DFT results

HSE06 on r2SCAN geometries predicts that an O atom (bonded to 3 In; 3.27 Å from the defect) at interstitial H (charge -1; as H on metal; nearest metals In at 1.7 Å, In at 2.0 Å, In at 3.0 Å, In at 3.1 Å and In at 3.1 Å) in non-crystalline In2O3 (remark: such values missed their lab check; a learned potential made the glass; usually not the lowest form at this charge; includes a lasting rearrangement of the glass) has a ¹⁷O quadrupolar coupling constant C_Q of 4.02 MHz.

rev-vdW-DF2 gives Si-terminated hexagonal MoSi2(10-11) with adsorbed SiHF2 (remark: this method missed its lab check; the surface itself rearranges; a pose with a barely broken bond is lower; some starts fell apart, so it may be short-lived) an E_form (ref. HF(g), SiH4(g), H2(g)) of -3.05 eV.

B2GP-PLYP-D3(BJ)//ωB97X-D3(BJ) predicts that the gas-phase dissociative electron attachment e⁻ + SiH → Si⁻ + H (remark: not checked against measurements) has a thermochemical threshold at 0 K of 1.73 eV.

transition-state theory on rev-vdW-DF2//r2SCAN+rVV10 predicts that tricarbonyl(cycloheptatriene)molybdenum adsorbed on a full inhibitor layer of aniline (bound by aniline → C6H6N* + ½ H2; 2.0 per nm²) on pristine W(110) (cell footprint 1.48 nm², gas pressure set to 10 Pa) (remark: not checked against measurements; with estimated vibrations) has a log10 of the equilibrium fractional coverage of the molecular (non-dissociated) precursor state at 250 °C, ignoring its reactions of -6.7.

PBE0-D3(BJ) on a saddle from the learned potential OrbMol-v2 gives the gas-phase ligand exchange RuOF4 + BH3 → RuH(O)F3 + BH2F (remark: not checked against measurements; DFT didn't confirm this saddle) a relative electronic energy ΔE of the singlet TS (separated reactants as zero) of -19.9 kJ mol⁻¹.

hybrid DFT (HSE06) predicts that a Hf-for-Ge substitution in alpha-germanium selenide has a minimum Hf–Se interatomic distance in charge state +2 of 2.72 Å, a displacement of Hf from the lattice site in charge state +2 of 0.69 Å, a minimum Hf–Se interatomic distance in charge state +1 of 2.68 Å, a displacement of Hf from the lattice site in charge state +1 of 0.50 Å, a minimum Hf–Se interatomic distance in charge state 0 of 2.66 Å and a displacement of Hf from the lattice site in charge state 0 of 0.50 Å.

r2SCAN+rVV10 predicts that polar o-ZrO2 with 6.25% of the cations replaced by Ti ((111) layer under equibiaxial strain of -2%, one Zr30Ti2O64 special quasi-random cell, domain-wall-free polarization reversal through the tetragonal phase) has an average volume per cation in the transition-state structure of 33.34 Å3 and a calculated bandgap (at the transition state) of 3.54 eV.

LAK + Landauer transport predicts that the Σ37 (750)[001] symmetric tilt grain boundary in bcc Mo (remark: the same calculation in r2SCAN missed its lab check) has a resistance–area product (RA) of 0.692 fΩ m², a mean electron reflection probability of 44.1 % and a ballistic Landauer conductance per unit area of 0.6381 ×10¹⁵ S/m².

LAK ΔSCF on r2SCAN geometries predicts that an O atom (of a hydroxyl; neighbours In at 2.12 Å (which has 5 O), In at 2.40 Å (5 O); H at 0.979 Å; 0.98 Å from the defect) at interstitial H (charge +1; as a hydroxyl; nearest metals In at 2.6 Å, In at 2.6 Å, In at 3.0 Å, Ga at 3.0 Å and Zn at 3.3 Å) in amorphous InGaZnO4 of low density (4.75 g/cm³) (remark: a learned potential made the glass; without the cell's charged background, about 0.2 eV higher per unit of positive charge) has an O 1s XPS binding energy shift vs. the mean over O atoms in the defect-free film of 1.52 eV.

r2SCAN+rVV10 gives the etch step PF3(g) → F (on 1 Hf) + PF2 (on 2 Hf and 1 O) (PF3 breaking its P-F bond) on bare monoclinic HfO2(-111) (1.31 nm² cell) (remark: not checked against measurements) a product energy with respect to the separated reactants of -1.49 eV.

ωB97M-V//ωB97X-D3(BJ) predicts that the gas-phase dissociation SnHMe3⁺ → SnHMe2 + CH3⁺ (remark: not checked against measurements) has a dissociation energy at 0 K of 3.83 eV.

BEEF-vdW on rev-vdW-DF2 geometries predicts that an ordered monolayer of the phosphonic acid C12H27O3P (R-PO(OH)2 → RPO3H* + ½ H2, R = dodecyl) on bare Cu(100) (remark: this kind of calculation missed its lab check; at one density or more, a proton has passed between the heads, so the equation gives their average form) has a surface coverage that minimizes the energy per molecule (out of 3.94, 4.51 and 5.26) of 4.51 molecules/nm².

r2SCAN+rVV10 predicts that the etch step (*Si)Si(OH)3 → *Si(OH) + Si(OH)2(g) (Si(OH)2 leaving) on Si(111), with one H on each top Si atom (1.15 nm² cell) (remark: the saddle covers only part of the step) has a Δμ_z per cell (TS − initial surface, z pointing out of the surface) of 0.15 e Å and a q_Hirshfeld(reacting O, TS) of -0.19 e.

PBE0-D3(BJ)//ωB97X-D3(BJ) predicts that the loss of H⁻ from InH2(NiPr2) on gas-phase electron attachment to leave neutral InH(NiPr2) (remark: not checked against measurements) has a thermochemical threshold at 0 K of 2.31 eV.

HSE06 on r2SCAN geometries gives an In atom (neighbours O at 2.14, 2.14, 2.18, 2.23, 2.34 and 2.35 Å; nearest metal In at 3.13 Å; 4.42 Å from the defect) at an O vacancy (charge +1; the missing O was bonded to 3 In; nearest metals In at 2.0 Å, In at 2.0 Å, In at 2.2 Å, Ga at 3.5 Å and Zn at 3.7 Å) in amorphous 3:1:2 indium-gallium-zinc oxide (remark: not checked against measurements; a learned potential made the glass; this method's Ga and In couplings were 30 to 70% too small in two measured radicals; the isotropic part lacks core polarization; this form is never the stable one in HSE06) an A_iso(¹¹⁵In) of 127 MHz, a smallest-magnitude principal value of the ¹¹⁵In hyperfine tensor of 124 MHz, an A_mid(¹¹⁵In) (hyperfine principal value of intermediate magnitude) of 124 MHz and an A_max(¹¹⁵In) (hyperfine principal value of largest magnitude) of 134 MHz.

scalar-relativistic r2SCAN gives an isolated pair of neutral Zr and Bi atoms (lowest electronic state found, head-on collision, by centre-of-mass energy) (remark: not checked against measurements; r2SCAN's free Zr atom has a configuration that isn't the lowest in CCSD(T); lacks spin-orbit coupling, which matters here) a closest-approach distance at 1 eV of 2.132 Å, a closest-approach distance at 3 eV of 2.037 Å, a closest-approach distance at 10 eV of 1.840 Å, a closest-approach distance at 30 eV of 1.588 Å and a closest-approach distance at 100 eV of 1.275 Å.

DFT (r2SCAN) predicts that a Zn atom (neighbours O at 1.93, 1.96 and 2.00 Å; nearest metal Zn at 2.86 Å; 1.95 Å from the defect) at an O vacancy holding one H (charge 0; as H on metal; the missing O was bonded to 1 In and 3 Zn; nearest metals In at 1.9 Å, Zn at 1.9 Å, In at 2.4 Å, In at 2.6 Å and Zn at 3.2 Å) in amorphous In-Zn-O with In:Zn = 1:2 (remark: not checked against measurements; a learned potential made the glass; it may ionize in a larger cell; the isotropic part lacks core polarization; this form is never the stable one in HSE06) has an isotropic HFCC of ⁶⁷Zn of 212 MHz, a ⁶⁷Zn hyperfine tensor eigenvalue closest to zero of 204 MHz, an intermediate-magnitude principal component of the zinc-67 hyperfine interaction of 206 MHz and a largest-magnitude principal component of the zinc-67 hyperfine interaction of 227 MHz.

hybrid DFT (HSE06) predicts that a C–P defect pair (C_Si–P_Si) in β-silicon nitride [P63/m] (charge 0, spin 1/2, about C1 symmetry, nucleus: P with 4 N at 1.54 to 1.69 Å, part of the defect, 3.36 Å from the atom with the most spin) (remark: the isotropic part lacks core polarization) has an A_iso(³¹P) of 5.46 MHz and a b(³¹P) (A∥ = a + 2b) of -0.96 MHz.

B2GP-PLYP-D3(BJ)//ωB97X-D3(BJ) predicts that gaseous Co(C2H4) (name: (ethylene)cobalt) (remark: not checked against measurements; the double hybrid and the other functionals disagree; a ground state's spin is unsure) has a vertical ionization potential of 5.41 eV.

DFT (r2SCAN) gives an O atom (bonded to 2 In, 1 Ga and 1 Zn; 2.81 Å from the defect) at an O vacancy holding two H (charge 0; as two H on metals; the missing O was bonded to 1 In, 1 Ga and 2 Zn; nearest metals Ga at 1.9 Å, Zn at 2.1 Å, Zn at 2.1 Å, In at 2.4 Å and Zn at 3.3 Å) in amorphous 2:1:3 indium-gallium-zinc oxide (remark: not checked against measurements; a learned potential made the glass; with the core hole its sign may differ) an O 1s XPS binding energy shift (initial-state approximation) referenced to the mean of all O sites in the defect-free film of 0.17 eV and an initial-state O 1s core-level binding energy shift relative to the same atom in the defect-free structure of 0.01 eV.

PBEsol ΔSCF on r2SCAN+rVV10 geometries predicts that a surface Ti atom (bonded to 5 N, and to O of the adsorbate; 0.1 Å below the adsorbate-free surface's top heavy atom) beside intact adsorbed EtOH on pristine TiN(100) (areal coverage of 0.86 per square nanometer) (remark: its lab check passed, but had no case like this; its calibration, in a metal, may not carry over) has a Ti 2p3/2 BE (vs. E_F, one-point calibration to experiment) of 454.89 eV.

rev-vdW-DF2//r2SCAN+rVV10 gives the reaction O-H* + RuO4 → O-RuO3(OH)* at a full inhibitor layer of (dimethylamino)trimethylsilane (bound by SiMe3(NMe2) + H* → SiC3H9* + C2H7N; 2.8 per nm²), less one molecule per cell, on a-SiO2 (4.1 OH/nm²) (lateral cell area: 1.45 nm²) (remark: not checked against measurements; one patch of a glass that a learned potential made; the slab has a lower form) a ΔE‡ relative to the separated reactants of 1.09 eV, an activation energy E_a referenced to the adsorbed state of 1.45 eV, a ΔE‡ shift of the TS level by the inhibitor (inhibited − uninhibited, best site on each) of 0.38 eV and an energy of the adsorbed products relative to the separated reactants of 0.75 eV.

CCSD(T)//ωB97X-D3(BJ) gives the gas-phase ion-pair formation e⁻ + TeCl2 → TeCl⁺ + Cl⁻ + e⁻ (remark: not checked against measurements) a thermochemical threshold at 0 K of 7.83 eV.

HSE06 on r2SCAN geometries gives Zn_i at the Ga-terminated core of the 30° Shockley partial in gallium arsenide [F-43m] (Burgers vector 1/6⟨112⟩, line along ⟨110⟩, glide plane (111), core structure: glide set, with its core atoms paired along the line, one defect per 16.0 Å of line) (remark: the same calculation in r2SCAN missed its lab check in Si; the core shifts or is rebuilt, so it depends on the defects' spacing; includes the potential of a charged line, which depends on the cell) a binding energy to the dislocation (positive = attractive) at a Fermi level 0.42 eV above the VBM of 1.36 eV and a binding energy to the dislocation (positive = attractive) at a Fermi level 1.27 eV above the VBM of 1.44 eV.